Computed values

With r2SCAN+rVV10, we obtain for KNa2SbBr6 in R3 an electron density of states mass of 8.9 m_e, an effective density of conduction states at 300 K of 6.7e+20 per cm³, a distance to the next conduction band of 0.01 eV, a hole mass of 13 m_e, a hole density of states mass of 17 m_e and an effective density of valence states at 300 K of 1.8e+21 per cm³.
Calculations on hexagonal NpCsPo2 in P63/mmc, #194 with r2SCAN+rVV10 yield an electron density of states mass of 0.92 m_e, an effective density of conduction states at 300 K of 2.2e+19 per cm³, a distance to the next conduction band of its spin of 0.00 eV, a hole mass of 0.70 m_e, a hole density of states mass of 2.3 m_e and an effective density of valence states at 300 K of 8.5e+19 per cm³.
With DFT (r2SCAN), we obtain for monoclinic OsCa2N4 in P21, #4 an electron density of states mass of 1.0 m_e, an effective density of conduction states at 300 K of 2.5e+19 per cm³, a distance to the next conduction band of 0.74 eV, a hole mass of 6.0 m_e, a hole density of states mass of 7.3 m_e and an effective density of valence states at 300 K of 5e+20 per cm³.
With r2SCAN+rVV10, we obtain for monoclinic Re2CuAgO8 in C2/m, #12 an electron density of states mass of 3.1 m_e, an effective density of conduction states at 300 K of 1.4e+20 per cm³, a distance to the next conduction band of 0.12 eV, a hole mass of 5.8 m_e, a hole density of states mass of 15 m_e and an effective density of valence states at 300 K of 1.4e+21 per cm³.
Calculations on triclinic C12H17N3O3 in P-1, #2 with r2SCAN+rVV10 yield an electron density of states mass of 5.3 m_e, an effective density of conduction states at 300 K of 3e+20 per cm³, a distance to the next conduction band of 0.02 eV, a hole mass of 28 m_e, a hole density of states mass of 15 m_e and an effective density of valence states at 300 K of 1.5e+21 per cm³.
Calculations on Na2ZnMnO4 in P2/m with r2SCAN+U yield an electron density of states mass of 3.8 m_e, an effective density of conduction states at 300 K of 1.9e+20 per cm³, a distance to the next conduction band of its spin of 0.75 eV, a hole mass of 1.6 m_e, a hole density of states mass of 3.3 m_e and an effective density of valence states at 300 K of 1.5e+20 per cm³.
Calculations on hexagonal W2Te3Se in P-6m2, #187 with r2SCAN+rVV10 yield an electron density of states mass of 0.94 m_e, an effective density of conduction states at 300 K of 2.3e+19 per cm³, a distance to the next conduction band of 0.96 eV, a hole mass of 0.74 m_e, a hole density of states mass of 1.2 m_e and an effective density of valence states at 300 K of 3.1e+19 per cm³.
Calculations on triclinic C13H22O in P-1, #2 with r2SCAN+rVV10 yield an electron density of states mass of 5.9 m_e, an effective density of conduction states at 300 K of 3.6e+20 per cm³, a distance to the next conduction band of 0.00 eV, a hole density of states mass of 20 m_e, an effective density of valence states at 300 K of 2.2e+21 per cm³ and a distance to the next valence band of 0.01 eV.